| compound | functional | remark | result |
|---|---|---|---|
| lone Cu adatom at a square-microfaceted A step on Hf(0001) | transition-state theory on RPBE with PBEsol's prefactor | the same calculation in r2SCAN+rVV10 missed its lab check on barriers; the program warned about an electronic state; the slab's magnetism may be an artefact | hop frequency per pathway along the bottom of the step at 25 °C 1.6e+06 s⁻¹; hop frequency per pathway along the bottom of the step at 100 °C 2.9e+07 s⁻¹; hop frequency per pathway along the bottom of the step at 250 °C 7.9e+08 s⁻¹; hop frequency per pathway along the bottom of the step at 400 °C 4.9e+09 s⁻¹ |
| lone Sb adatom at a square-microfaceted A step on Cu(111) | transition-state theory on r2SCAN+rVV10 | this method missed its lab check on barriers | hop frequency per pathway along the bottom of the step at 25 °C 3.9e+06 s⁻¹; hop frequency per pathway along the bottom of the step at 100 °C 5.7e+07 s⁻¹; hop frequency per pathway along the bottom of the step at 250 °C 1.2e+09 s⁻¹; hop frequency per pathway along the bottom of the step at 400 °C 6.6e+09 s⁻¹ |
| lone Co adatom at a square-microfaceted A step on Ru(0001) | transition-state theory on r2SCAN+rVV10 with PBEsol's prefactor | this method missed its lab check on barriers; the slab's magnetism may be an artefact | hop frequency per pathway along the bottom of the step at 25 °C 14 s⁻¹; hop frequency per pathway along the bottom of the step at 100 °C 3300 s⁻¹; hop frequency per pathway along the bottom of the step at 250 °C 1.6e+06 s⁻¹; hop frequency per pathway along the bottom of the step at 400 °C 4.9e+07 s⁻¹ |
| lone Sn adatom at a square-microfaceted A step on Re(0001) | transition-state theory on PBEsol with r2SCAN+rVV10's prefactor | the same calculation in r2SCAN+rVV10 missed its lab check on barriers | hop frequency per pathway along the bottom of the step at 25 °C 410 s⁻¹; hop frequency per pathway along the bottom of the step at 100 °C 39000 s⁻¹; hop frequency per pathway along the bottom of the step at 250 °C 6.8e+06 s⁻¹; hop frequency per pathway along the bottom of the step at 400 °C 1.2e+08 s⁻¹ |
| a single Mg adatom at a close-packed step of Nb(110) | transition-state theory on RPBE with PBEsol's prefactor | the same calculation in r2SCAN+rVV10 missed its lab check on barriers; the slab's magnetism may be an artefact | hop frequency per pathway along the bottom of the step at 25 °C 1.4e+10 s⁻¹; hop frequency per pathway along the bottom of the step at 100 °C 3.9e+10 s⁻¹ |
| lone Zr adatom at a square-microfaceted A step on Ti(0001) | transition-state theory on RPBE with PBEsol's prefactor | the same calculation in r2SCAN+rVV10 missed its lab check on barriers | hop frequency per pathway along the bottom of the step at 25 °C 390000 s⁻¹; hop frequency per pathway along the bottom of the step at 100 °C 8.9e+06 s⁻¹; hop frequency per pathway along the bottom of the step at 250 °C 3.2e+08 s⁻¹; hop frequency per pathway along the bottom of the step at 400 °C 2.3e+09 s⁻¹ |
| lone In adatom on stepped Pt(111) at the B step (triangular microfacet) | transition-state theory on PBEsol | the same calculation in r2SCAN+rVV10 missed its lab check on barriers | hop frequency per pathway along the bottom of the step at 25 °C 1.6e+07 s⁻¹; hop frequency per pathway along the bottom of the step at 100 °C 1.6e+08 s⁻¹; hop frequency per pathway along the bottom of the step at 250 °C 2.2e+09 s⁻¹; hop frequency per pathway along the bottom of the step at 400 °C 9.6e+09 s⁻¹ |
| a single Rh adatom at an A step (with a square microfacet) of Ag(111) | transition-state theory on r2SCAN+rVV10 | this method missed its lab check on barriers; the adatom is metastable, as it's lower once it enters or rearranges the surface | hop frequency per pathway along the bottom of the step at 25 °C 10000 s⁻¹; hop frequency per pathway along the bottom of the step at 100 °C 550000 s⁻¹; hop frequency per pathway along the bottom of the step at 250 °C 5.1e+07 s⁻¹; hop frequency per pathway along the bottom of the step at 400 °C 6.3e+08 s⁻¹ |
| lone Mg adatom at a square-microfaceted A step on Ir(111) | transition-state theory on PBEsol with r2SCAN+rVV10's prefactor | the same calculation in r2SCAN+rVV10 missed its lab check on barriers | hop frequency per pathway along the bottom of the step at 25 °C 480000 s⁻¹; hop frequency per pathway along the bottom of the step at 100 °C 1.3e+07 s⁻¹; hop frequency per pathway along the bottom of the step at 250 °C 5.3e+08 s⁻¹; hop frequency per pathway along the bottom of the step at 400 °C 4.2e+09 s⁻¹ |
| lone Al adatom at a square-microfaceted A step on Co(0001) | transition-state theory on RPBE | the same calculation in r2SCAN+rVV10 missed its lab check on barriers | hop frequency per pathway along the bottom of the step at 25 °C 2.5e+07 s⁻¹; hop frequency per pathway along the bottom of the step at 100 °C 2.8e+08 s⁻¹; hop frequency per pathway along the bottom of the step at 250 °C 4.6e+09 s⁻¹; hop frequency per pathway along the bottom of the step at 400 °C 2.1e+10 s⁻¹ |
| lone Ti adatom at a square-microfaceted A step on Rh(111) | transition-state theory on PBEsol | the same calculation in r2SCAN+rVV10 missed its lab check on barriers | hop frequency per pathway along the bottom of the step at 25 °C 38000 s⁻¹; hop frequency per pathway along the bottom of the step at 100 °C 1.5e+06 s⁻¹; hop frequency per pathway along the bottom of the step at 250 °C 1e+08 s⁻¹; hop frequency per pathway along the bottom of the step at 400 °C 1e+09 s⁻¹ |
| a single In adatom at an A step (with a square microfacet) of Zn(0001) | transition-state theory on PBEsol with r2SCAN+rVV10's prefactor | the same calculation in r2SCAN+rVV10 missed its lab check on barriers; only a scale, as the barrier is under 3 kT | hop frequency per pathway along the bottom of the step at 25 °C 7.6e+10 s⁻¹; hop frequency per pathway along the bottom of the step at 100 °C 1.3e+11 s⁻¹; hop frequency per pathway along the bottom of the step at 250 °C 2.5e+11 s⁻¹; hop frequency per pathway along the bottom of the step at 400 °C 3.6e+11 s⁻¹ |